Calculations on conduction-band electrons in cubic PbCsF3 with HSE06 with spin–orbit coupling yield a (S²σ/τ)_max at T = 300 K of 2.5 ×10¹⁰ W/(m K² s), a (S²σ/τ)_max at T = 600 K of 6.9 ×10¹⁰ W/(m K² s) and a (S²σ/τ)_max at T = 900 K of 12 ×10¹⁰ W/(m K² s).

With HSE06 with spin–orbit coupling, we obtain for valence-band holes in BiN2F3 (P21/m) a (S²σ/τ)_max at T = 300 K of 13 ×10¹⁰ W/(m K² s), a (S²σ/τ)_max at T = 600 K of 21 ×10¹⁰ W/(m K² s) and a (S²σ/τ)_max at T = 900 K of 27 ×10¹⁰ W/(m K² s).

With HSE06 with spin–orbit coupling, we obtain for conduction-band electrons in tetragonal CdCu2GeSe4 a maximum S²σ/τ at 300 K for abs(S) ≥ 100 μV/K of 1.2 ×10¹⁰ W/(m K² s), a maximum S²σ/τ at 600 K for abs(S) ≥ 100 μV/K of 3.3 ×10¹⁰ W/(m K² s) and a maximum S²σ/τ at 900 K for abs(S) ≥ 100 μV/K of 12 ×10¹⁰ W/(m K² s).

With r2SCAN with spin–orbit coupling, we obtain for conduction-band electrons in ZnCa3Ge5O14 (P321) a (S²σ/τ)_max at T = 300 K of 2.6 ×10¹⁰ W/(m K² s), a (S²σ/τ)_max at T = 600 K of 7.1 ×10¹⁰ W/(m K² s) and a (S²σ/τ)_max at T = 900 K of 13 ×10¹⁰ W/(m K² s).

With r2SCAN with spin–orbit coupling, we obtain for holes in AgGaAl4S8 (P-42m) a (S²σ/τ)_max at T = 300 K of 16 ×10¹⁰ W/(m K² s), a (S²σ/τ)_max at T = 600 K of 31 ×10¹⁰ W/(m K² s) and a (S²σ/τ)_max at T = 900 K of 42 ×10¹⁰ W/(m K² s).

With r2SCAN with spin–orbit coupling, we obtain for holes in Sr5Bi2O2 (P4/mmm) (remark: The undoped crystal's own electrons and holes change the coefficient by 10 μV/K or more up to 10¹⁸ per cm³ at 600 K and up to 10¹⁹ at 900 K, and the second set's often at heavier doping and lower temperature too. Those values hang on the gap, and on giving electrons and holes the same relaxation time. r2SCAN usually makes a gap too narrow. HSE06 gives these bands a gap of 0.63 eV) a maximum S²σ/τ at 300 K for abs(S) ≥ 100 μV/K of 2.2 ×10¹⁰ W/(m K² s).

Calculations on valence-band holes in high-temperature GeSe2 with HSE yield a (S²σ/τ)_max at T = 300 K of 7.4 ×10¹⁰ W/(m K² s), a (S²σ/τ)_max at T = 600 K of 9.9 ×10¹⁰ W/(m K² s) and a (S²σ/τ)_max at T = 900 K of 10 ×10¹⁰ W/(m K² s).

With HSE06 with spin–orbit coupling, we obtain for valence-band holes in ordered Sn0.25Ge0.75Te (Pmn21) a (S²σ/τ)_max at T = 300 K of 21 ×10¹⁰ W/(m K² s), a (S²σ/τ)_max at T = 600 K of 60 ×10¹⁰ W/(m K² s) and a (S²σ/τ)_max at T = 900 K of 92 ×10¹⁰ W/(m K² s).

With r2SCAN with spin–orbit coupling, we obtain for conduction-band electrons in SrBa2BN3 (P4/mmm) (remark: The undoped crystal's own electrons and holes change the coefficient by 10 μV/K or more up to 10¹⁸ per cm³ at 900 K, and the second set's often at heavier doping and lower temperature too. Those values hang on the gap, and on giving electrons and holes the same relaxation time. r2SCAN usually makes a gap too narrow. HSE06 gives these bands a gap of 1.80 eV) a maximum S²σ/τ at 300 K for abs(S) ≥ 100 μV/K of 3.5 ×10¹⁰ W/(m K² s) and a maximum S²σ/τ at 600 K for abs(S) ≥ 100 μV/K of 10 ×10¹⁰ W/(m K² s).

Calculations on conduction-band electrons in ZnMgSi2P4 (I-4) with HSE06 with spin–orbit coupling yield a (S²σ/τ)_max at T = 300 K of 7.4 ×10¹⁰ W/(m K² s), a (S²σ/τ)_max at T = 600 K of 24 ×10¹⁰ W/(m K² s) and a (S²σ/τ)_max at T = 900 K of 48 ×10¹⁰ W/(m K² s).

Calculations on valence-band holes in UNa2TeO7 (Ama2) with r2SCAN with spin–orbit coupling (remark: The holes are so heavy that they may hop rather than move in bands, which the calculation assumes) yield a (S²σ/τ)_max at T = 300 K of 8.5 ×10¹⁰ W/(m K² s), a (S²σ/τ)_max at T = 600 K of 9.7 ×10¹⁰ W/(m K² s) and a (S²σ/τ)_max at T = 900 K of 9.3 ×10¹⁰ W/(m K² s).

With HSE06 with spin–orbit coupling, we obtain for valence-band holes in ordered In0.125Ga0.875Sb (F-43m) a maximum S²σ/τ at 600 K for abs(S) ≥ 100 μV/K of 13 ×10¹⁰ W/(m K² s) and a maximum S²σ/τ at 900 K for abs(S) ≥ 100 μV/K of 28 ×10¹⁰ W/(m K² s).

Calculations on electrons in defect chalcopyrite HgGa2S4 (I-4) with HSE06 with spin–orbit coupling yield a maximum S²σ/τ at 900 K for abs(S) ≥ 100 μV/K of 9.5 ×10¹⁰ W/(m K² s).

Calculations on electrons in monoclinic Ga2S3 (Cc) with r2SCAN with spin–orbit coupling yield a maximum S²σ/τ at 300 K for abs(S) ≥ 100 μV/K of 2.1 ×10¹⁰ W/(m K² s) and a maximum S²σ/τ at 600 K for abs(S) ≥ 100 μV/K of 23 ×10¹⁰ W/(m K² s).

With r2SCAN with spin–orbit coupling, we obtain for conduction-band electrons in Sn2AgYSe4 (P2/m) (remark: The undoped crystal's own electrons and holes change the coefficient by 10 μV/K or more up to 10¹⁸ per cm³ at 600 K and up to 10¹⁹ at 900 K, and the second set's often at heavier doping and lower temperature too. Those values, of which some even have their sign reversed, hang on the gap, and on giving electrons and holes the same relaxation time. r2SCAN usually makes a gap too narrow. HSE06 gives these bands a gap of 0.90 eV) a (S²σ/τ)_max at T = 300 K of 19 ×10¹⁰ W/(m K² s), a (S²σ/τ)_max at T = 600 K of 45 ×10¹⁰ W/(m K² s) and a (S²σ/τ)_max at T = 900 K of 73 ×10¹⁰ W/(m K² s).

Calculations on conduction-band electrons in Be2NaRb3F8 (P-3m1) with r2SCAN with spin–orbit coupling yield a (S²σ/τ)_max at T = 300 K of 3.0 ×10¹⁰ W/(m K² s), a (S²σ/τ)_max at T = 600 K of 8.5 ×10¹⁰ W/(m K² s) and a (S²σ/τ)_max at T = 900 K of 16 ×10¹⁰ W/(m K² s).